Computed values

We ran r²SCAN+rVV10 on La,Gd-codoped t-HfO$_2$ (P42/nmc) with 6.25% La and 6.25% Gd on the cation sublattice and 3.12% of O sites vacant for charge compensation (no applied stress, one SQS realization with cell contents Hf$_{28}$La$_2$Gd$_2$O$_{62}$) (remark: the tetragonal cell is distorted, and is tetragonal only on average) and found that its volume per cation is 33.90 Å3.
When an adlayer of NH2 on Si-terminated CoSi2(111) (1.12 nm² cell) is calculated with rev-vdW-DF2 (remark: the surface itself rearranges; may be far too high, as forms that rebuild the surface were set aside), the work function of the adsorbate-covered surface at 17.0 per nm² is 2.52 eV and the average Bader charge per adsorbate at a coverage of 17.0 nm⁻² is -0.73 e.
When the gas-phase dissociation Nb(NMe2)5⁺ → Nb(NMe2)4⁺ + NMe2 is calculated with ωB97M-V//ωB97X-D3(BJ) (remark: not checked against measurements), the energy change on dissociation at 0 K is 0.90 eV.
When the gas-phase dissociative electron attachment e⁻ + Hthd → (CH3)3CCCHC(O)C(CH3)3 + OH⁻ (parent molecule: 2,2,6,6-tetramethyl-3,5-heptanedione (enol)) is calculated with PBE0-D3(BJ)//ωB97X-D3(BJ) (remark: not checked against measurements), the thermochemical threshold E$_{th}$(0 K) is 3.52 eV.
We ran r2SCAN meta-GGA on an In atom (neighbours O at 2.06, 2.09, 2.12, 2.19 and 2.32 Å; nearest metal In at 3.06 Å; 2.27 Å from the defect) at an O vacancy (charge +2; the missing O was bonded to 3 In; nearest metals In at 2.3 Å, In at 2.6 Å, In at 2.6 Å, Zn at 2.9 Å and In at 2.9 Å) in amorphous InGaZnO_x (In/Ga/Zn molar ratio 5/1/3) (remark: such values missed their lab check, which had only other elements; a learned potential made the glass) and found that its ¹¹⁵In NQCC (C_Q) is -216 MHz and its η$_Q$ is 0.43.
When the etch step (*O)2SiF2 + CF2(g) → (*O)SiF2-CF2-*O (CF2 inserting into the Si-O back bond; once the site has reacted with 1 HF) on α-cristobalite SiO$_2$(101) with 4.9 ≡Si-OH per nm² (one OH per surface Si bearing it) (cell area 1.63 nm²) is calculated with rev-vdW-DF2//r²SCAN+rVV10 (remark: not checked against measurements), the initial-state adsorption energy E$_{ads}$ (negative values indicate binding) is -0.38 eV and the product energy with respect to the separated reactants is -0.94 eV.
We ran HSE06 hybrid DFT on a Hf-on-Al substitution in alpha-aluminium oxide (spin-polarized, total moment 0 μB at charge state -1 and 1 μB at charge state -2) (remark: such energies were too low in their lab check) and found that its vertical photoionisation energy for electron release from charge state -2 is 1.60 eV and its E$_{em}$ for hole capture at q = -2 (vertical, if radiative) is 6.51 eV.
We ran r²SCAN molecular dynamics on one impact of a neutral 6.8 eV Xe atom on bare Pt(111) surface (incidence angle 45° from the surface normal, impact parameters 0.44 and 1.89 Å to two top-layer Pt atoms, slab at 0 K, depth measured from the topmost host atom, positive inward) (remark: one trajectory, not a mean) and found that its projectile kinetic energy E$_k$ at time 1.3 fs is 6.87 eV, its projectile kinetic energy E$_k$ at time 24 fs is 6.91 eV, its projectile kinetic energy E$_k$ at time 44.4 fs is 6.91 eV, its projectile kinetic energy E$_k$ at time 64.8 fs is 6.76 eV, its projectile kinetic energy E$_k$ at time 85.8 fs is 6.01 eV and its projectile kinetic energy E$_k$ at time 108.8 fs is 4.62 eV.
We ran r2SCAN meta-GGA on a Zn atom (bonded to 4 O; to 5 O without the defect; 3.43 Å from the defect) at interstitial H (charge -1; as H on metal; nearest metals In at 2.0 Å, In at 2.1 Å, Zn at 2.4 Å, Zn at 2.6 Å and Zn at 2.7 Å) in amorphous oxide of In and Zn in the atomic ratio 1:3 (remark: such values missed their lab check; a learned potential made the glass; usually not the lowest form at this charge) and found that its ⁶⁷Zn quadrupolar coupling constant C_Q is -11.1 MHz and its η$_Q$ is 0.35.
When a (430) slab of nickel monoaluminide (NiAl) (Pm$\bar{3}$m) (unreconstructed, vicinal to (110), second most stable step-edge termination (PBEsol, mid-range chemical potentials), lowest-coordinated atom 8-fold Ni, deficit of 0.5 Al atoms per period relative to bulk plus terraces) is calculated with r²SCAN+rVV10 on rescaled PBEsol geometries (remark: not checked against measurements), the surface formation energy (chemical potentials midway between the pure elements' limits) is 2.4 J/m².
When interstitial Na at the intrinsic stacking fault on (111) in CdTe (F-43m) (charge +1) is calculated with PBEsol on r²SCAN geometries (remark: not checked against measurements), the minimum segregation energy over sites in the planar fault, for the side of the polar fault on which the defect has the lower energy, negative if bound to the fault is -0.159 eV.
When an O atom (bonded to 2 In and 1 Zn; 2.62 Å from the defect) at an O vacancy holding two H (charge 0; as two H on metals; the missing O was bonded to 4 In; nearest metals In at 2.1 Å, In at 2.2 Å, In at 2.6 Å, In at 2.6 Å and In at 3.3 Å) in amorphous InGaZnO_x (In/Ga/Zn molar ratio 4/2/3) is calculated with r2SCAN meta-GGA (remark: such values missed their lab check; a learned potential made the glass), the ¹⁷O QCC (C_Q) is 4.54 MHz and the η$_Q$ is 0.12.
We ran r²SCAN+rVV10 on Zr-substitutional Se in freestanding ML 1T-ZrSe$_2$ (remark: depends on the cell's size; not checked against measurements) and found that its formation energy when neutral (from solid Se and hcp Zr) is 5.53 eV, its E^f(q = 0) at the Zr-rich limit is 7.77 eV and its E^f(q = 0) at the Se-rich limit is 1.05 eV.
We ran r2SCAN meta-GGA on a Ga atom (bonded to 4 O; 2.73 Å from the defect) at an O vacancy (charge +2; the missing O was bonded to 2 Ga and 1 Zn; nearest metals Ga at 1.8 Å, Zn at 2.0 Å, Ga at 2.7 Å, Zn at 3.0 Å and Zn at 3.5 Å) in amorphous InGaZnO_x (In/Ga/Zn molar ratio 1/3/6) (remark: such values missed their lab check; a learned potential made the glass; includes a lasting rearrangement of the glass) and found that its gallium-71 quadrupolar coupling C_Q is 21.4 MHz and its η$_Q$ is 0.31.
When a C atom (bonded to H and 2 C; one of 2 alike) of intact adsorbed MgCp2 on bare NiSi(010), in the setting Pnma, whose b is the shortest axis (coverage 0.89 per nm²) is calculated with RPBE ΔSCF on r²SCAN+rVV10 geometries (remark: its lab check passed, but had no case like this; the thin slab distorts; the surface is metastable, as it has a lower form; partly dissociated, with a bond stretched by over 18%; at best metastable, as a reacted form is lower), the C 1s binding energy (referenced to the Fermi level, calibrated to one measured line) is 284.34 eV.
We ran RPBE on rescaled r²SCAN geometries on copper (Cu) (Fm$\bar{3}$m) (remark: not checked against measurements) and found that its ballistic conductance per cross-sectional area of the bulk crystal for [100] transport at room temperature is 1.05 ×10¹⁵ S/m².
When Cr on Ag's site at the coherent twin boundary on (111) in Ag (Fm-3m) is calculated with r2SCAN meta-GGA, the m_Cr at the fault-plane nearest site is 4.04 μB and the magnetic moment of the chromium atom at a site remote from the fault plane is 4.04 μB.
When a Fe-on-Hf substitution in baddeleyite-type hafnium dioxide (charge -2, spin 2, about C1 symmetry, nucleus: O with 3 Hf at 2.08 to 2.19 Å and 1 Fe at 2.31 Å, 2.31 Å from the atom with the most spin) is calculated with HSE06 hybrid DFT, the p-orbital spin population in the atom's PAW sphere is 0.020 electrons.
When the gas-phase dissociative ionization e⁻ + Sn(iPr)(NMe2) → Sn(NMe2)⁺ + iPr + 2 e⁻ is calculated with ωB97M-V//ωB97X-D3(BJ) (remark: not checked against measurements), the thermochemical threshold E$_{th}$(0 K) is 8.38 eV.
We ran harmonic transition-state theory on r²SCAN+rVV10//rev-vdW-DF2 on the reaction CCN* → C2* + N* on Si-terminated TaSi2(10-12) (remark: the same calculation in rev-vdW-DF2 missed its lab check on barriers; the surface itself rearranges) and found that its log10 k$_f$(200 °C) in s⁻¹ is -0.7, its log10 k$_f$(300 °C) in s⁻¹ is 1.6, its log10 k$_f$(400 °C) in s⁻¹ is 3.3 and its log10 of the reverse reaction rate per site in s⁻¹ at unit coverages and 300 °C is 0.0.
When the aqueous cleavage of the Si-O bond of SiF3-OB(OH)2 (a cluster model of borosilicate glass) by OH⁻ (3 further explicit waters, etchant at 1 mol/L, associative path) is calculated with ωB97M-V/SMD//B3LYP-D4 (remark: this method missed its lab check), the maximum Gibbs energy rise from the reactants or any minimum to a later transition state at 25 °C is 64.1 kJ/mol and the log10 k (Eyring, per bond, k in s⁻¹, 25 °C, 1 M etchant) is 1.6.
We ran r²SCAN+rVV10 on the etch step (*Si)(*SiF)2SiF + HF(g) → (*Si)(*SiF)SiF2 + *SiHF (HF breaking the Si-Si chain bond) on Si(110), with one F on each top Si atom (1.25 nm² cell) (remark: not checked against measurements) and found that its binding energy of the reactant to the surface (negative if bound) is -0.29 eV and its energy of reaction (infinitely separated reactants to product) is -0.39 eV.
We ran GGA-PBEsol on TiAl3-type Ga$_3$Nb (r2SCAN-relaxed structure) and found that its Sharvin conductance per unit area through the (001) plane is 0.174 ×10¹⁵ S/m², its Sharvin conductance per unit area through the (100) plane is 0.148 ×10¹⁵ S/m², its Sharvin conductance per unit area through the (110) plane is 0.146 ×10¹⁵ S/m², its Sharvin conductance per unit area through the (101) plane is 0.159 ×10¹⁵ S/m² and its Sharvin conductance per unit area through the (111) plane is 0.153 ×10¹⁵ S/m².
We ran ωB97X-D3(BJ) on gaseous GaMe2(SiH3)⁻ (doublet, anion of: dimethyl(silyl)gallium) and found that its distance between the central Ga atom and a coordinating C atom is 2.032 Å, its gallium–silicon distance is 2.435 Å, its angle C-Ga-C is 110 ° and its C-Ga-Si bond angle is 111 °.